DFT results

Mg2ZrRh4Sn in P4/mmm, no. 123 was studied in r²SCAN, where its worst-axis resistivity scaling figure of merit ρ0 × λ equals 26.8 ×10⁻¹⁶ Ω m². MnIr3Ga2 in Cmmm, no. 65 was studied in r²SCAN, where its worst-axis resistivity scaling figure of merit ρ0 × λ equals 45.3 ×10⁻¹⁶ Ω m². SrMgPd2Si2 in P-3m1, no. 164 was studied in r²SCAN, where its worst-axis resistivity scaling figure of merit ρ0 × λ equals 73.9 ×10⁻¹⁶ Ω m². Within r²SCAN, ZrCu9In2 in R-3m, no. 166 is found to have a worst-axis resistivity scaling figure of merit ρ0 × λ of 16.2 ×10⁻¹⁶ Ω m². Within r²SCAN, Sc3MgN in P2_1/m, no. 11 is found to have a worst-axis resistivity scaling figure of merit ρ0 × λ of 130 ×10⁻¹⁶ Ω m². TiBe3 in R-3m, no. 166 was studied in r²SCAN, where its worst-axis resistivity scaling figure of merit ρ0 × λ equals 18.0 ×10⁻¹⁶ Ω m² and its current spin polarisation P equals -12 %. Within r²SCAN, SrMg3Ag2 in P6/mmm, no. 191 is found to have a worst-axis resistivity scaling figure of merit ρ0 × λ of 21.0 ×10⁻¹⁶ Ω m². Pd12PtCu6 in R-3, no. 148 was studied in r²SCAN, where its worst-axis resistivity scaling figure of merit ρ0 × λ equals 15.0 ×10⁻¹⁶ Ω m². BaLaGe2 in Cmcm, no. 63 was studied in r²SCAN, where its worst-axis resistivity scaling figure of merit ρ0 × λ equals 86.8 ×10⁻¹⁶ Ω m². La3TiN4 in Pmn2_1, no. 31 was studied in r²SCAN, where its worst-axis resistivity scaling figure of merit ρ0 × λ equals 120 ×10⁻¹⁶ Ω m² and its current spin polarisation P equals -23 %. Within r²SCAN, LaGeSi in Imma is found to have a worst-axis resistivity scaling figure of merit ρ0 × λ of 16.4 ×10⁻¹⁶ Ω m². Y3Co2Ag in P4/mmm, no. 123 was studied in r²SCAN, where its worst-axis resistivity scaling figure of merit ρ0 × λ equals 51.6 ×10⁻¹⁶ Ω m². Within r²SCAN, ZrZn2Ga in P4/mmm, no. 123 is found to have a worst-axis resistivity scaling figure of merit ρ0 × λ of 18.6 ×10⁻¹⁶ Ω m². Within r²SCAN, Y8NSe4S3 in R-3m, no. 166 is found to have a worst-axis resistivity scaling figure of merit ρ0 × λ of 39.7 ×10⁻¹⁶ Ω m². LaMgRh2Ga2 in P-3m1, no. 164 was studied in r²SCAN, where its worst-axis resistivity scaling figure of merit ρ0 × λ equals 34.3 ×10⁻¹⁶ Ω m². Within r²SCAN, MgPd4Au3 in I4/mmm, no. 139 is found to have a worst-axis resistivity scaling figure of merit ρ0 × λ of 18.9 ×10⁻¹⁶ Ω m².